Simulation summary

Crystal	Symmetry	Case	Functional	Remark	Result
Pd2Zr4O	#227	neutral O-site vacancy, 28-atom cell	GGA-PBEsol	-	density of states within about 0.4 eV of the Fermi level 1.044 states/eV per atom
GeSi5	#12	-	GGA-PBEsol	doubtful: it includes the strain energy of another functional's geometry	formation energy 0.0 eV per atom
CrMoLi4O8	#38	neutral Cr-on-Li antisite (site 2 of 3), 28-atom cell	GGA-PBEsol	-	mean outward shift of the defect site's first shell of neighbours -0.112 Å; largest shift of a host atom 0.248 Å
TiS	-	(11-20) slab, about 11 Å thick, with O for the outermost S	GGA-PBEsol	-	work function 3.1 eV
α-ZrSi	#62	-	GGA-PBEsol	-	density of states within about 0.4 eV of the Fermi level 0.308 states/eV per atom
In2AlPAs2	P3m1	neutral Al interstitial, 24-atom cell	GGA-PBE	-	largest shift of a host atom 0.119 Å
GaAl3Te2SeS	-	2D slab	PBE0@PBE	-	calculated band gap 3.1 eV
BiNaS2	#166	(11-20) face, 8.1 Å film	GGA-PBE	-	electron affinity 2.9 eV